- SrRuSn4 (I4/mcm): DFT-r2SCAN calculated band gap 0.00 eV
- Au12S3Br4 (No. 42): r²SCAN+rVV10 calculated band gap 1.59 eV
- Ti2SrO2F4 (No. 139): DFT-r2SCAN formation energy -3.69 eV/atom
- NiAg3SeF3 (No. 173): DFT-r2SCAN density 6.76 g/cm³, energy above competing phases 11 meV/atom, cohesive energy 3.49 eV/atom
- Sr2MnAlAsO3 (P4/nmm): DFT-r2SCAN formation energy -2.42 eV/atom
- Sr2Fe3O6Te (I4/mmm): DFT-r2SCAN formation energy -2.04 eV/atom
- Mn2Cr2Ge2C (No. 139): the learned potential PET-OMATPES, at its own relaxed structure and not DFT's volume in a learned potential, at its own relaxed structure 13.95 Å³ per atom, formation energy in a learned potential, at its own relaxed structures -0.172 eV per atom, energy above rivals in a learned potential, at its own relaxed structures 38 meV per atom
- RbAuO2 (Cmcm): r²SCANh calculated least direct gap 3.36 eV, density 6.08 g/cm³, energy above competing phases -127 meV/atom; vs observed: density 6.2 g/cm³ (KCuO2 type, X-ray diffraction)
- Li2GeVO5 (P4/nmm): DFT-PBEsol net magnetic moment 0.00 μB/atom
- Nb2AcYO8 (No. 5): DFT-r2SCAN calculated band gap 4.23 eV
- SnInIr (No. 129), without spin polarization: DFT-r2SCAN formation energy -0.29 eV/atom
- NbMnI4 (No. 10): r²SCAN+U+rVV10 calculated least direct gap 1.86 eV
- Ag4P2O7 (P1): DFT-r2SCAN volume 14.2 Å³/atom
- MnCsO2 (No. 122): DFT-r2SCAN largest atomic moment 3.23 μB, magnetisation 0.62 T, size of the spin polarisation at Fermi level 100 %, lead of parallel spins over the best other order 43.8 meV per magnetic atom
- TaLi3S4 (No. 217): DFT-HSE06 calculated band gap 2.95 eV
- Sc2Co2Ba4O11 (No. 166): r²SCAN+U formation energy -2.71 eV/atom
- WCr2O6 (No. 163): DFT-PBE net magnetic moment 0.00 μB/atom
- copper trifluoride (No. 182): DFT-PBE largest atomic moment 0.86 μB, magnetisation 0.00 T, lead of parallel spins over the best other order -130 meV per magnetic atom
- LaMg3As3 (R3m): r²SCAN+rVV10 volume 23.5 Å³/atom
- CaKAs (No. 216): r²SCAN+rVV10 energy above competing phases 364 meV/atom
- HgTl2GeS4 (No. 31): DFT-r2SCAN density 5.77 g/cm³, energy above competing phases 48 meV/atom, cohesive energy 2.93 eV/atom
- NbK2Br4F2 (No. 12): r²SCAN+rVV10 density 3.64 g/cm³, energy above competing phases -1 meV/atom, cohesive energy 3.93 eV/atom
- AlTa3C2 MAX phase: DFT-r2SCAN spin polarisation of the current, negative for the minority spin 0.0 %
- IrLaAs (No. 109), compare: mixture: DFT-PBE volume in PBE 22.39 Å³ per atom, formation energy in PBE -1.018 eV per atom
- K2Zn6O7 (P42/mnm): DFT-r2SCAN electronic permittivity by r2SCAN 3.90
- sodium tetrahydridoborate (No. 9): DFT-PBE shear modulus 4.9 GPa
- RbLiMnO2 (Amm2): spin-polarised G0W0 from HSE06 (with PBEsol+U's spin-orbit coupling added) splitting of the conduction edge between the spins by G0W0 from HSE06 with spin-orbit coupling 0.00 eV, band gap by G0W0 from HSE06 with spin-orbit coupling 2.78 eV, margin from the conduction edge up to the lowest empty d level by G0W0 from HSE06 with spin-orbit coupling 2.01 eV
- Co2BaO4 (No. 36): r²SCAN+U density 5.01 g/cm³
- RuCoMnAs (No. 129): DFT-r2SCAN formation energy -0.20 eV/atom
- CrAsS (Pmn21): DFT-r2SCAN formation energy -0.60 eV/atom
- LaMo2Si2C (P4/mmm): DFT-r2SCAN density 6.74 g/cm³, energy above competing phases -45 meV/atom, cohesive energy 5.87 eV/atom, states at Fermi level 0.46 per eV per atom
- Ni5Ca2O12 (No. 2): r²SCAN+U formation energy -1.31 eV/atom